Crystal  Method  Distance to the nearest Ti atom (at the easiest hop's saddle) [Å]  Height above the clean surface's outermost atom (at the easiest hop's saddle) [Å]  Magnitude of its Hirshfeld spin moment (at the easiest hop's saddle) [μB]
single Ti self-adatom on Ti(0001) under 1.5% biaxial compression  GGA-PBEsol  2.53  1.85  1.04